Computed values

antifluorite dilithium telluride, P = 0.5 GPa by PW91 => reciprocal of the direction-averaged inverse hole effective mass 0.466 m_e
GaTe, sheet by r2SCAN+rVV10 => reciprocal of the direction-averaged inverse hole effective mass 2.099 m_e
ZrSSe, nanosheet, isotropic in-plane strain of +1% by GGA-PBE => reciprocal of the direction-averaged inverse hole effective mass 0.204 m_e
SiCN2H5BrCl2 in Pmm2, at 2 GPa by DFT-LDA => reciprocal of the direction-averaged inverse hole effective mass 0.157 m_e
Li₂Nb₄O₁₁ in C2/m, monoclinic by rev-vdW-DF2 (remark: doubtful) => reciprocal of the direction-averaged inverse hole effective mass 2.505 m_e
ordered Mg₀.₄Cd₀.₆Te in R3m, rhombohedral by GGA-PBEsol => reciprocal of the direction-averaged inverse hole effective mass 0.248 m_e
wurtzite gallium(III) nitride by DFT-LDA => reciprocal of the direction-averaged inverse hole effective mass 0.390 m_e; vs experimental value: hole mass 0.6 m_e (hexagonal, 298 K)
Mg₅ZnO₆ in P31m, trigonal, (101̄0)-plane biaxial strain: +2% by r2SCAN meta-GGA (remark: doubtful) => reciprocal of the direction-averaged inverse hole effective mass 1.556 m_e
CaSn₂ZnO₄ in P4mm, tetragonal by rVV10 => reciprocal of the direction-averaged inverse hole effective mass 1.068 m_e
ZrPbSi₂O₈ in Pmmm, orthorhombic by GGA-PBE (remark: doubtful: the gap is so narrow that the bands may be inverted) => reciprocal of the direction-averaged inverse hole effective mass 2.224 m_e
ScInO3 in R32 by DFT-LDA (remark: doubtful) => reciprocal of the direction-averaged inverse hole effective mass 1.484 m_e
GaS in R-3m, -1.2% biaxial strain in the (0001) plane by PBE+D3(BJ) => reciprocal of the direction-averaged inverse hole effective mass 0.400 m_e, E_strained − E_unstrained 2.884 meV atom⁻¹, mean in-plane normal stress in the tension-positive convention -1.638 GPa
ordered TlCl₀.₅I₀.₅ in Amm2, orthorhombic, uniaxial ε_[100] = -4.5%, ε⊥ = 0 by GGA-PBEsol => reciprocal of the direction-averaged inverse hole effective mass 0.329 m_e, E_strained − E_unstrained 5.915 meV atom⁻¹, uniaxial stress σ (positive in tension) -1.294 GPa
CrSeO₄ in C2/c, monoclinic by GGA-PBEsol (remark: doubtful) => reciprocal of the direction-averaged inverse hole effective mass 3.171 m_e
elpasolite-type Cs₂AgInF₆, under uniaxial strain of +1.5% in the [001] direction by r2SCAN meta-GGA (remark: doubtful) => reciprocal of the direction-averaged inverse hole effective mass 2.114 m_e
MgHf2O5 in Cmcm, +1% biaxial strain in the (010) plane, other dimensions held by GGA-PBEsol (remark: doubtful) => reciprocal of the direction-averaged inverse hole effective mass 1.017 m_e, E_strained − E_unstrained 2.580 meV atom⁻¹
PbHgS2 in P3m1 by GGA-PBE => reciprocal of the direction-averaged inverse hole effective mass 0.738 m_e
Cd3ZnTe4 in Cm, +3% biaxial strain in the (001) plane, other dimensions held by r2SCAN meta-GGA => reciprocal of the direction-averaged inverse hole effective mass 0.253 m_e, mean in-plane normal stress in the tension-positive convention 2.478 GPa
HfSnO4 in P-4m2 by GGA-PBE => reciprocal of the direction-averaged inverse hole effective mass 1.855 m_e
CeOS in F4̄3m, cubic by GGA-PBE => reciprocal of the direction-averaged inverse hole effective mass 1.257 m_e
BaSc₂SnO₆ in R32, rhombohedral by GGA-PBE (remark: doubtful) => reciprocal of the direction-averaged inverse hole effective mass 1.867 m_e
PbZrN₂ in P3m1, trigonal by PBE+D3(BJ) => reciprocal of the direction-averaged inverse hole effective mass 0.718 m_e
In₅AlP₅As in P3m1, trigonal by GGA-PBEsol => reciprocal of the direction-averaged inverse hole effective mass 0.141 m_e
La2YLuO6 in P3m1 by revPBE (remark: doubtful) => reciprocal of the direction-averaged inverse hole effective mass 3.972 m_e
Na₂Bi₂O₃Se in Imm2, orthorhombic by GGA-PBE => reciprocal of the direction-averaged inverse hole effective mass 1.000 m_e
ordered In₀.₅Ga₀.₅P in P4̄m2, tetragonal, at the lattice parameters of InAlP₂ by GGA-PBEsol => reciprocal of the direction-averaged inverse hole effective mass 0.166 m_e
Li2PdH4 in I4/mmm by r2SCAN meta-GGA => reciprocal of the direction-averaged inverse hole effective mass 1.325 m_e
ordered MgGa₀.₅In₁.₅O₄ in R3̄m, rhombohedral by GGA-PBEsol => reciprocal of the direction-averaged inverse hole effective mass 1.321 m_e
sillimanite (Al₂SiO₅), (100)-plane biaxial strain: +1.6% by GGA-PBEsol => reciprocal of the direction-averaged inverse hole effective mass 2.426 m_e, E_strained − E_unstrained 4.847 meV atom⁻¹, mean in-plane normal stress in the tension-positive convention 4.769 GPa
MgPbO2 in P4mm, on the lattice of MgSnO2 by PBE+D3(BJ) (remark: doubtful) => reciprocal of the direction-averaged inverse hole effective mass 1.550 m_e
ordered NaTa₀.₅Nb₀.₅O₃ in Pmm2, orthorhombic by GGA-PBEsol (remark: doubtful) => reciprocal of the direction-averaged inverse hole effective mass 1.605 m_e
CdSiMoO₆ in P312, trigonal by GGA-PBEsol (remark: doubtful) => reciprocal of the direction-averaged inverse hole effective mass 1.100 m_e